tetragonal Pb4TeSSe2 (I4/mmm, tetragonal) | B3LYP (remark: doubtful: it includes the strain energy of another functional's geometry) | E_mix (ref. Pb2SSe and Pb2TeSe, both P4/mmm): 6.644 meV atom⁻¹